Relaxed structures from a DFT study of interstitial H near the interface of amorphous SiO2 on monolayer MoS2

They can include metastable forms and reference structures, such as a clean host or a free molecule. Learned potentials proposed many of the starting structures, and made any amorphous part.

A periodic cell (H17Mo32O172S64Si82, charge -1), relaxed in HSE06+D3(BJ):
367
Lattice="12.6898 10.9897 0 -12.6898 10.9897 0 0 0 22.2049" pbc="T T T"
S -0.806 2.771 1.526
S 2.365 2.776 1.534
S -5.57 5.513 1.545
S -2.39 5.52 1.533
S 0.782 5.525 1.532
S 3.952 5.516 1.539
S -7.153 8.266 1.549
S -3.978 8.278 1.544
S -0.816 8.266 1.541
S 5.539 8.267 1.54
S 8.716 8.271 1.542
S -11.912 11.011 1.543
S -8.743 11.014 1.543
S -5.57 11.015 1.544
S -2.397 11.011 1.539
S 0.776 11.019 1.543
S 3.947 11.019 1.539
S 7.12 11.015 1.537
S 10.297 11.005 1.532
S -7.149 13.762 1.541
S -3.977 13.757 1.543
S -0.807 13.764 1.541
S 2.363 13.77 1.544
S 5.538 13.764 1.542
S 8.711 13.756 1.532
S -5.564 16.5 1.545
S -2.387 16.507 1.548
S 2.371 8.269 1.561
S 0.782 16.514 1.551
S 3.949 16.507 1.552
S -0.815 19.248 1.554
S 2.374 19.254 1.583
Mo 0.78 1.858 3.07
Mo -3.974 4.597 3.069
Mo -0.807 4.607 3.063
Mo 2.364 4.605 3.075
Mo -5.556 7.349 3.074
Mo -2.398 7.349 3.075
Mo 0.773 7.35 3.076
Mo 3.955 7.343 3.078
Mo 7.131 7.349 3.071
Mo -10.326 10.109 3.091
Mo -7.156 10.104 3.084
Mo -3.984 10.096 3.081
Mo -0.81 10.098 3.077
Mo 2.364 10.108 3.082
Mo 5.534 10.104 3.076
Mo 8.705 10.095 3.073
Mo -5.565 12.846 3.082
Mo -2.393 12.843 3.079
Mo 0.78 12.848 3.08
Mo 3.951 12.85 3.076
Mo 7.126 12.846 3.075
Mo 10.297 12.842 3.066
Mo -8.74 12.851 3.072
Mo -7.155 15.591 3.079
Mo -3.975 15.587 3.08
Mo -0.807 15.596 3.081
Mo 2.365 15.594 3.091
Mo 5.536 15.59 3.084
Mo -2.399 18.338 3.086
Mo 0.772 18.339 3.094
Mo 3.958 18.332 3.093
Mo -0.81 21.086 3.079
S -0.805 2.782 4.583
S 2.363 2.773 4.611
S -5.555 5.514 4.612
S -2.395 5.513 4.602
S 0.772 5.517 4.612
S 3.949 5.515 4.617
S -7.137 8.26 4.605
S -3.979 8.262 4.617
S -0.811 8.265 4.613
S 2.364 8.267 4.613
S 5.546 8.26 4.597
S 8.702 8.267 4.615
S -11.918 11.025 4.62
S -8.741 11.034 4.615
S -5.568 11.017 4.621
S -2.401 11.005 4.605
S 0.775 11.017 4.62
S 3.949 11.026 4.611
S 7.122 11.016 4.612
S 10.284 11.008 4.596
S -7.155 13.761 4.617
S -3.976 13.757 4.621
S -0.804 13.768 4.601
S 2.367 13.758 4.621
S 5.541 13.757 4.617
S 8.718 13.757 4.61
S -5.563 16.508 4.612
S -2.398 16.504 4.618
S 0.773 16.507 4.63
S 3.956 16.502 4.629
S -0.816 19.259 4.625
S 2.366 19.261 4.627
H -7.785 8.825 6.788
H 4.93 8.797 6.844
O -1.566 12.359 7.139
O 11.02 12.406 7.08
H -0.745 6.867 7.32
O -8.057 9.576 7.32
O 4.669 9.57 7.348
H -0.756 17.694 7.311
H -1.9 11.536 7.504
H 10.807 11.556 7.467
O -1.644 4.003 7.567
O -1.634 6.69 7.633
H -2.477 8.341 7.671
O 9.711 9.107 7.729
O -1.706 14.94 7.709
H -2.446 19.287 7.709
O 0.643 2.646 7.758
O -2.99 9.161 7.756
O -1.586 17.62 7.785
O 0.634 13.705 7.929
Si -0.986 2.585 7.957
O -5.491 9.858 8.013
O 7.242 9.895 7.993
Si -0.994 13.537 8.073
Si 5.703 10.138 8.447
Si -1.797 5.316 8.517
Si -7.032 10.098 8.45
Si -4.269 9.075 8.741
Si 8.447 9.097 8.734
O -7.381 11.647 8.711
O 5.31 11.686 8.671
O -9.558 13.128 8.742
Si -1.82 16.254 8.653
O 3.101 13.125 8.865
Si 1.571 2.36 9.073
O -3.307 5.329 9.076
O -4.669 7.552 9.079
O 8.016 7.588 9.13
Si 1.548 13.294 9.216
O -3.318 16.345 9.231
O -7.152 14.122 9.422
O -1.254 2.294 9.547
O -5.981 5.362 9.512
Si -8.131 12.847 9.468
Si 4.563 12.826 9.52
O 5.494 14.13 9.486
O -6.027 16.39 9.486
O -0.627 5.262 9.601
O -1.277 13.202 9.649
O 0.955 0.965 9.705
O 0.924 11.869 9.747
Si -4.561 6.097 9.754
O -7.196 9.278 9.827
O -0.657 16.12 9.764
Si -4.628 17.124 9.799
O 5.599 9.368 9.855
O 1.349 3.559 10.121
O -3.965 9.81 10.144
O 8.792 9.851 10.113
O 4.085 5.103 10.244
O 1.731 6.13 10.292
Si -7.124 15.494 10.27
Si 5.603 15.504 10.319
O 4.148 16.19 10.296
Si -0.51 1.133 10.4
O -1.516 10.723 10.416
O 11.217 10.819 10.374
O 1.309 14.417 10.379
O 1.703 16.999 10.445
Si -0.537 12.007 10.466
Si 0.63 4.96 10.585
O 3.842 7.609 10.607
Si 0.613 15.84 10.716
O 3.643 18.678 10.742
Si 3.173 6.208 10.984
Si 4.608 8.925 11.03
Si 9.735 10.741 11.039
Si -8.176 8.978 11.053
Si -3.009 10.69 11.064
O -3.579 12.22 11.123
O 4.385 12.485 11.087
O -8.348 12.593 11.052
Si 3.173 17.195 11.075
O 9.122 12.245 11.153
O -4.38 6.085 11.345
O 3.5 10.069 11.288
O -9.226 10.185 11.264
O -4.536 17.08 11.415
O -0.224 1.505 11.945
O 5.926 15.34 11.902
O -6.789 15.365 11.858
O -0.223 12.359 12.009
O -2.097 16.969 11.991
O 0.316 4.948 12.123
Si 3.76 11.425 12.128
Si -8.962 11.542 12.103
O -1.978 5.726 12.166
O -3.524 14.663 12.161
O -3.621 3.662 12.28
O 0.207 15.985 12.293
Si -3.475 5.288 12.425
O 5.526 8.723 12.351
O -7.246 8.8 12.37
Si -4.077 13.15 12.352
Si 8.6 13.128 12.412
O -5.697 13.153 12.393
Si -3.51 16.281 12.362
O 0.723 9.943 12.54
O 9.785 10.108 12.537
O 6.975 13.081 12.452
O 0.756 21.083 12.498
O 3.157 6.02 12.602
O -2.991 10.114 12.581
O 2.367 12.011 12.671
O -10.333 12.149 12.683
O 3.15 16.96 12.685
O -0.136 18.611 12.726
O 0.139 7.339 12.86
Si 0.844 11.519 12.895
Si -11.865 11.683 12.86
Si -0.774 17.138 12.895
Si -6.602 14.314 13.058
Si 6.092 14.269 13.094
Si -0.689 5.904 13.203
O 4.814 11.042 13.3
O -7.922 11.138 13.277
Si 0.711 19.777 13.443
Si 0.766 8.635 13.517
Si 5.832 9.8 13.524
Si -6.931 9.883 13.537
O 7.353 10.302 13.493
O -5.413 10.387 13.525
O 9.083 12.305 13.742
O -3.625 12.366 13.71
O -7.992 13.808 13.719
O 4.675 13.773 13.714
O 2.217 19.216 13.694
O 2.35 8.273 13.777
Si 8.893 10.688 13.775
Si -3.863 10.75 13.802
O -3.961 5.738 13.89
O -3.766 16.582 13.917
Si 2.859 6.753 14.01
Si 2.803 17.747 14.055
H -0.482 4.851 14.218
O -5.768 14.919 14.319
O 0.375 0.893 14.387
O -1.625 6.826 14.42
O 0.455 11.775 14.431
O 6.893 14.858 14.376
O -1.242 17.018 14.443
O 1.734 6.027 14.944
O 4.254 6.795 14.862
O 5.598 9.09 14.942
O 0.143 9.19 14.929
O 1.643 17.003 14.933
O 4.162 17.877 14.936
O 0.077 20.279 14.859
Si -3.007 6.393 15.028
O -7.218 9.195 14.958
Si -2.741 17.047 15.069
O 2.822 3.783 15.25
O 9.379 10.068 15.168
O -3.416 10.195 15.229
Si 4.09 13.82 15.225
Si -8.571 13.859 15.236
O 2.868 14.84 15.246
Si -12.381 10.748 15.534
O -3.338 18.467 15.54
O -3.887 7.624 15.646
Si 0.313 10.649 15.582
O 3.575 12.375 15.71
Si 4.874 7.939 15.807
O -8.975 12.4 15.787
Si -7.868 8.033 15.863
Si -5.878 14.707 15.92
Si 1.854 4.818 16.004
Si 6.787 14.631 15.971
Si 1.843 15.805 16.009
O -2.828 5.283 16.22
O -7.45 14.495 16.227
Si 9.251 8.908 16.273
Si -3.644 9.047 16.337
O -10.97 10.74 16.306
O 5.217 14.357 16.265
O -2.702 16.016 16.309
O 7.632 13.316 16.428
O -5.064 13.379 16.393
O 0.543 3.979 16.506
O 1.659 10.693 16.468
O -0.901 11.121 16.496
O 11.847 11.178 16.534
O 0.557 14.911 16.473
O 3.71 8.653 16.675
O -5.337 4.878 16.85
O -9.034 8.695 16.767
O -5.254 15.937 16.776
O 5.97 7.376 16.878
O -6.733 7.511 16.909
Si -9.966 11.834 16.928
Si 2.709 11.808 16.947
O 7.864 9.134 17.103
O -4.964 9.43 17.237
O -2.328 8.922 17.258
O -2.179 19.927 17.263
Si -3.81 4.99 17.449
O 2.518 5.396 17.376
O 2.46 16.422 17.38
O -3.034 12.146 17.515
Si -3.788 15.92 17.503
O 1.906 2.034 17.635
O 9.671 12.092 17.567
O 1.947 13.021 17.69
Si 0.654 3.047 17.848
Si -1.501 11.795 17.819
Si -4.279 13.11 17.794
Si 8.483 13.142 17.803
Si 0.66 14.002 17.838
Si 6.678 8.387 17.944
Si 11.221 11.814 17.865
Si -6.064 8.511 18.018
O 3.688 11.04 17.971
O -9.103 11.056 18.043
Si 3.857 9.431 18.085
O -0.663 2.188 18.21
O -3.53 3.574 18.18
Si -8.892 9.461 18.186
O -0.658 13.139 18.164
O -3.694 14.534 18.322
O -3.578 6.132 18.543
O 5.431 9.267 18.539
O -3.486 17.142 18.487
O -0.079 8.518 18.65
Si -1.601 9.082 18.692
O -7.333 9.313 18.665
O -0.056 19.463 18.738
Si -1.552 20.082 18.737
H -5.758 11.738 18.769
H 6.915 11.969 18.898
O -5.27 12.544 18.937
Si 2.126 5.256 18.953
O 2.678 8.865 19.033
O -1.48 10.683 19.007
O 11.283 10.69 19.044
O 7.521 12.698 19.028
O 0.997 15.026 19.047
Si 2.108 16.22 18.963
O 1.045 4.036 19.07
O -10.036 8.866 19.15
O 7.412 7.791 19.254
O -5.281 7.87 19.272
O 1.468 6.602 19.515
Si 1.265 8.201 19.517
H 4.013 15.176 19.478
H 4.006 4.245 19.6
O 1.5 17.555 19.601
Si 1.267 19.149 19.625
Si -3.828 7.245 19.67
O -2.589 8.301 19.724
Si -3.801 18.217 19.651
O -2.604 19.317 19.718
O 3.448 4.982 19.846
O 3.448 15.878 19.8
O 0.923 8.766 20.988
O -3.857 17.549 21.112
O 0.894 19.687 21.095
O -3.907 6.617 21.15
H -4.671 6.09 21.385
H -4.64 17.066 21.378
H 1.59 8.669 21.673
H 1.561 19.61 21.784
